DFT results

crystal	system	method	remark	computed direct gap Eg,dir [eV]
WS2	sheet	optB88-vdW	-	1.828
CdI₂ (cadmium diiodide)	two-dimensional crystal, 2L, parallel orientation, I eclipsing I	revPBE+D3(BJ)+SOC	-	2.406
TiSe₂ (titanium(IV) selenide)	two-dimensional crystal	WC	-	0.768
WSTe	two-dimensional crystal, 180°-twisted bilayer with S in the hollow position	r2SCAN+rVV10	-	0.558
GeC (germanium carbide)	two-dimensional crystal, bilayer, 180° twist, C on top of Ge	GGA-PBEsol	-	2.045
SnS2	sheet, two layers, turned 180°, S over a deeper S	HSE06	-	2.506
PtO2	sheet, two layers, turned 180°, O over O	LDA	-	2.072
TlLuPI	two-dimensional crystal, bilayer, 0° twist, Tl atop I	rev-vdW-DF2	-	2.005
GeBi₂Te₄	two-dimensional crystal, bilayer, 180° twist, Te on top of Bi	r²SCAN	doubtful: the gap is so narrow that the bands may be crossed or inverted	0.138
Bi2Se3	sheet, two layers, turned 180°, Se over Se	r2SCAN+rVV10	-	1.065
MoS₂ (molybdenum(IV) sulfide)	two-dimensional crystal, bilayer, 180° twist, S on top of Mo	HSE06	-	2.363
HfSSe	two-dimensional crystal	PBE0@PBE	-	3.276
MoSSe	two-dimensional crystal, bilayer, 180° twist, S on top of Mo	HSEsol	-	1.645
GaTe	sheet, two layers, turned 180°, Te over Ga	PBE+D3(BJ)	-	1.350
ScSbSe₂Te	two-dimensional crystal, bilayer, 180° twist, Te on top of Se	r²SCAN	doubtful: the gap is so narrow that the bands may be crossed or inverted	0.048
BiSbSe2Te	sheet, two layers, parallel, Se over Te	rVV10	-	0.528